First-principles data

NbCp adsorbed on Si-terminated NbSi2(10-12)
functional: r²SCAN+rVV10//rev-vdW-DF2
remark: the same calculation in rev-vdW-DF2 missed its lab check
formation energy w.r.t. Nb(s) + CH4(g) + H2(g): 3.71 eV

Mo(C6H6) adsorbed on the Si-terminated (112) surface of tetragonal MoSi2 precovered with Si at 9.7 nm⁻², in-plane cell area 1.24 nm²
functional: RPBE//rev-vdW-DF2
remark: the same calculation in rev-vdW-DF2 missed its lab check on clean surfaces; the surface itself rearranges; the layer rearranges into a lower form than its reference; the layer has a lower arrangement that the search missed
formation energy w.r.t. Mo(s) + CH4(g) + H2(g): 6.51 eV
ΔE_ads relative to the clean surface (positive = weaker adsorption): 0.44 eV

N2 molecule at an interstitial site in amorphous InGaZnO with an In:Ga:Zn ratio of 3:2:1, next to a void, where at charge 0 it settles as molecular N2, one N forming a 2.43 Å bond to Zn and the other lacking metal bonds, Fermi level at the bottom of the conduction band, N2 gas as the reference state
functional: r²SCAN
remark: a learned potential made the glass; not checked against measurements; without dispersion; one site in one model
defect formation energy, q = 0: 1.21 eV

Mo(N(CH3)2)3 adsorbed on Mo(110)
functional: optB88-vdW//rev-vdW-DF2
remark: the same calculation in rev-vdW-DF2 missed its lab check
formation energy ΔE_f with respect to solid molybdenum and gaseous CH4, NH3 and H2: 2.79 eV

CH3C(C)(CH3)NH2_ads on ruthenium (0001)
functional: optB88-vdW//rev-vdW-DF2
remark: the same calculation in rev-vdW-DF2 missed its lab check
formation energy E_f with respect to gaseous CH4, NH3 and H2: 1.87 eV

self-trapped holes (a peroxide at charge +2) in amorphous Ga2O3, on atoms within a few Å of an O site at the top of the valence band, originally bonded to Ga at 1.81 Å, Ga at 1.90 Å, Ga at 1.94 Å, Fermi level at the conduction band minimum, against the perfect film
functional: HSE06
remark: a learned potential made the glass; not checked against measurements, and a related check on crystals missed; one site in one model; includes a lasting rearrangement of the glass
defect formation energy, q = +2: 5.34 eV

N on O's site in amorphous InGaZnO4 of low density (5.24 g/cm³), at an O site originally bonded to Ga at 1.81 Å, Ga at 1.85 Å, Zn at 2.01 Å, Fermi level at the conduction band minimum, against ½N2 and ½O2
functional: HSE06 (relaxed in HSE06)
remark: a learned potential made the glass; not checked against measurements, and a related check on crystals missed; one site in one model; may include the glass's own relaxation
defect formation energy, q = +1: 5.88 eV
defect formation energy, q = 0: 4.60 eV

atomic O adsorbed on Ir(111) precovered with 1.9 (EtCp) per nm², 1.61 nm² cell
functional: optB88-vdW//rev-vdW-DF2
remark: the same calculation in rev-vdW-DF2 missed its lab check on clean surfaces
energy of formation from H2O(g) and H2(g): 0.36 eV

SiCl2F* on Si-terminated Mo3Si(110)
functional: optB88-vdW//rev-vdW-DF2
remark: the same calculation in rev-vdW-DF2 missed its lab check
reaction energy of formation from gaseous HF, SiH4, HCl and H2: -4.21 eV

Co(NO) adsorbed on CoAl(110) exposing both Al and Co atoms
functional: r²SCAN+rVV10//rev-vdW-DF2
remark: the same calculation in rev-vdW-DF2 missed its lab check; the energy of spin polarization is rev-vdW-DF2's; the slab's lower magnetic state isn't used
formation energy ΔE_f with respect to solid cobalt and gaseous NH3, H2O and H2: 3.22 eV

interstitial O in amorphous Ga-Zn oxide (Ga:Zn = 1:1), at a site where it rests at charge 0 as a peroxide ion, with O bonded to Ga at 1.88 Å, Zn at 1.99 Å, and O bonded to Zn at 1.98 Å, Zn at 1.98 Å, Fermi level at the conduction band minimum, against ½O2
functional: HISS
remark: a learned potential made the glass; not checked against measurements, and a related check on crystals missed; one site in one model
defect formation energy, q = 0: 0.86 eV
defect formation energy, q = -2: -1.84 eV

Rh(PF3)_ads on rhodium (211)
functional: r²SCAN+rVV10//rev-vdW-DF2
remark: the same calculation in rev-vdW-DF2 missed its lab check; some starts fell apart, so it may be short-lived; the slab's lower magnetic state isn't used
formation energy ΔE_f with respect to solid rhodium and gaseous HF, PH3 and H2: -3.18 eV

CH3CH2CH* on Al-terminated Al3Ti(110)
functional: optB88-vdW//rev-vdW-DF2
remark: the same calculation in rev-vdW-DF2 missed its lab check
energy of formation from CH4(g) and H2(g): 2.03 eV

Ni(dmap) adsorbed on Ni/Si-terminated NiSi(010) (axes b < a < c), dmap: 1-dimethylamino-2-propoxide
functional: RPBE//rev-vdW-DF2
remark: the same calculation in rev-vdW-DF2 missed its lab check
formation energy relative to Ni(s), CH4(g), H2O(g), NH3(g) and H2(g): 4.08 eV

PF2* on Si-terminated NiSi2(111)
functional: RPBE//rev-vdW-DF2
remark: the same calculation in rev-vdW-DF2 missed its lab check
formation energy E_f with respect to gaseous HF, PH3 and H2: -0.48 eV

interstitial Cl in amorphous In-Ga oxide (In:Ga = 1:5), at a site where it rests at charge -1 as a chloride ion, with Cl bonded to Ga at 2.27 Å, Ga at 2.60 Å, Fermi level at the conduction band minimum, against ½Cl2
functional: HISS
remark: a learned potential made the glass; not checked against measurements; one site in one model
defect formation energy, q = -1: -0.60 eV

TiNF3 adsorbed on N/Ti-terminated TiN(100)
functional: r²SCAN+rVV10//rev-vdW-DF2
remark: the same calculation in rev-vdW-DF2 missed its lab check
formation energy ΔE_f with respect to solid titanium and gaseous HF, NH3 and H2: -7.46 eV

Al(acac)(CH3) adsorbed on Al-terminated RuAl(100), acac: acetylacetonate
functional: optB88-vdW//rev-vdW-DF2
remark: the same calculation in rev-vdW-DF2 missed its lab check
formation energy ΔE_f with respect to solid aluminum and gaseous CH4, H2O and H2: 1.47 eV

adsorbed cyclo[CH(SiH2)CHCHCHCH] on the Ru/Si-terminated CsCl-type RuSi(110) surface
functional: r²SCAN+rVV10//rev-vdW-DF2
remark: the same calculation in rev-vdW-DF2 missed its lab check
formation energy E_f with respect to gaseous SiH4, CH4 and H2: 4.31 eV

NiCl adsorbed on NiAl(110) exposing both Al and Ni atoms
functional: RPBE//rev-vdW-DF2
remark: the same calculation in rev-vdW-DF2 missed its lab check
formation energy w.r.t. Ni(s) + HCl(g) + H2(g): -0.21 eV

Al(C2H5)F on the γ-TiAl(110) surface terminated by Al
functional: optB88-vdW//rev-vdW-DF2
remark: the same calculation in rev-vdW-DF2 missed its lab check
formation energy ΔE_f with respect to solid aluminum and gaseous CH4, HF and H2: -1.54 eV

C2 adsorbed on Si-terminated C49-TiSi2(021) (axes a < c < b)
functional: rev-vdW-DF2
remark: this method missed its lab check
energy of formation from CH4(g) and H2(g): 3.37 eV

atomic H adsorbate on the Mo5Si3(110) surface with Si termination
functional: rev-vdW-DF2
remark: this method missed its lab check
ΔE_form, H2(g) reference: -0.54 eV

CH3C(C)O_ads on copper (111)
functional: optB88-vdW//rev-vdW-DF2
remark: the same calculation in rev-vdW-DF2 missed its lab check
formation energy E_f with respect to gaseous CH4, H2O and H2: 4.46 eV